Computed values

1. a-GaZnO (Ga:Zn = 1:1), Ga atom (bonded to 4 O; 3.14 Å from the defect) at an O vacancy holding two H (charge 0; as two H on metals; the missing O was bonded to 2 Ga and 1 Zn; nearest metals Ga at 1.8 Å, Zn at 2.0 Å, Zn at 3.0 Å, Zn at 3.1 Å and Ga at 3.2 Å): LAK on r2SCAN geometries (remark: such values missed their lab check; a learned potential made the glass; includes a lasting rearrangement of the glass) ⁷¹Ga quadrupolar coupling constant C_Q 18.1 MHz
2. clean Mo(110) surface, band of the C-H stretch of CH bonded to two C and two Mo (the higher in wavenumber of 2 such; one mode per cell) at the reacting site after the step aniline → NHPh* + H* (aniline dissociates at a bond to H), 1.1 nm² cell: DFT (PBEsol) (remark: the product may have lower forms) bond length averaged over the stretching bonds 1.098 angstrom
3. tetragonal ZrSiO4 (I41/amd), vacancy-P pair (V_Si–P_Si), in its lowest form at each charge: HSE06 hybrid DFT (remark: the supercell may bias an open shell's anisotropy; not checked against measurements) change in defect formation energy at -1.5% volumetric strain under hydrostatic deformation, charge state 0 90 meV, change in defect formation energy at +1.5% volumetric strain under hydrostatic deformation, charge state 0 -122 meV, formation enthalpy change of the defect in charge state 0 with -2% equibiaxial strain in the (001) plane 168 meV, formation enthalpy change of the defect in charge state 0 with +2% equibiaxial strain in the (001) plane -337 meV, change in defect formation energy at -1% strain under uniaxial stress along [100] for charge state 0, most favorable orientation -4 meV, change in defect formation energy at +1% strain under uniaxial stress along [100] for charge state 0, most favorable orientation -128 meV
4. the gas-phase abstraction ScBr3 + CH3 → ScBr2 + CH3Br: transition-state theory with Eckart tunneling on PBE0-D3(BJ)//ωB97X-D3(BJ) (remark: not checked against measurements; in ωB97M-V at 300 °C it's limited by the products' separation, so only an upper bound) log10 k at 100 °C (high-pressure limit, k in cm³ molecule⁻¹ s⁻¹) -28.1, log10 k at 200 °C (high-pressure limit, k in cm³ molecule⁻¹ s⁻¹) -24.1, log10 k at 300 °C (high-pressure limit, k in cm³ molecule⁻¹ s⁻¹) -21.5, log10 k at 400 °C (high-pressure limit, k in cm³ molecule⁻¹ s⁻¹) -19.7
5. the reaction Mo((CH3)3CN)2(N(CH3)2)2* + H* → Mo((CH3)3CN)2(N(CH3)2)* + HN(CH3)2* on Mo/Si-terminated tetragonal MoSi2(110): RPBE//rev-vdW-DF2 activation barrier with respect to the separately adsorbed reactants 0.80 eV
6. Pca2₁ HfO2 with Sr on 6.25% and Nb on 12.5% of the cation sites, stress-free, one quasi-random Hf26Nb4Sr2O64 cell, uniform polarization reversal through the tetragonal structure: DFT (PBEsol) (remark: not checked against measurements; the tetragonal structure is distorted) ΔE_sw (switching barrier) 47.4 meV per formula unit, total energy change on polarization reversal with the dopant configuration frozen -18.2 meV per formula unit, P_s along c (ΔP/2) 51.6 μC/cm2
7. c-BN, Si-C pair (Si_B–C_B), charge +1, spin 1/2, about Cs symmetry, nucleus: B with 4 N at 1.54 to 1.57 Å, 2.32 Å from the atom with the most spin: DD-PBE0 on HSE06 geometries (remark: this charge is never the stable one) isotropic ¹¹B hyperfine coupling constant 17.9 MHz, dipolar hyperfine coupling T of ¹¹B (A∥ = a_iso + 2T) 1.40 MHz, C_Q(¹¹B) 0.32 MHz, atomic spin population (Voronoi partitioning) 0.019 electrons
8. m-HfO2, Ta-Al pair (Ta_Hf–Al_Hf), charge -1, spin 1/2, about C1 symmetry, nucleus: O with 1 Ta at 2.02 Å and 2 Hf at 2.09 to 2.12 Å, 2.02 Å from the atom with the most spin: HSE06 hybrid DFT ¹⁷O A_iso 3.89 MHz, anisotropic ¹⁷O hyperfine coupling constant b (A∥ = a + 2b) -3.01 MHz, ¹⁷O NQCC -1.49 MHz, η_EFG 0.45, atomic spin population (Voronoi partitioning) 0.028 electrons, l = 0 projected spin population in the atom's PAW sphere -0.001 electrons
9. Co2(CO)8/O3 thermal ALD process for Co on Co(0001), doses: 10 Pa for 2 s then 100 Pa for 10 s, with 5 s purges: a mean-field microkinetic model on rev-vdW-DF2 (worse than guessing on published processes) (remark: this model missed its lab check; the growth of metal is probably false, as such processes give oxides; may miss an oxide, with no Hubbard U; the model has no sink for the precursor's carbon, so any that stays limits growth; no sign that the precursor is stable; rests on which adsorbates are assumed to crowd each other; the film may be impure) upper bound of the ALD temperature window, 50–400 °C scan 50 °C
10. hydroxylated wurtzite ZnO(0001) surface with 5.6 OH per nm² in bridge sites, Zn atom (bonded to 2 C, and to O and 2 Zn of the surface) of intact adsorbed ZnEt2, coverage 0.92 per nm²: HSE06 ΔSCF on r2SCAN+rVV10 geometries (remark: its lab check passed, but had no case like this; the slab has an unscreened polarization field; the slab's own field lowers the top's lines by roughly 0.2 eV against the substrate's; its calibration, in a metal, may not carry over; at best metastable, as a reacted form is lower; a bond of the surface opens) E_B(Zn 2p3/2) (adsorbate-free surface E_vac = 0, calibrated to one experimental line) 1025.23 eV
11. cubic Dy2O3 (Ia-3), interstitial Au atom: r2SCAN with HSE06 band edges (remark: a lower state may be missing; spin-orbit coupling matters here, and is left out; less sure for a partly filled d or f shell; the carriers may be the host's own; the host's gap may be too narrow) trap level E_t − E_v (+1/-1) 3.25 eV, trap depth E_c − E_t (+1/-1) 2.20 eV
12. rutile TiO2, Zn atom occupying a Ti lattice site, charge -1, spin 1/2, about Cs symmetry, nucleus: O with 3 Ti at 1.93 to 1.98 Å, 2.68 Å from the atom with the most spin, mean of 2 alike: r2SCAN on HSE06 geometries (remark: this charge is never the stable one; in a test radical the isotropic part was over 25% off the all-electron value) ¹⁷O A_iso -5.45 MHz, anisotropic ¹⁷O hyperfine coupling constant b (A∥ = a + 2b) -5.54 MHz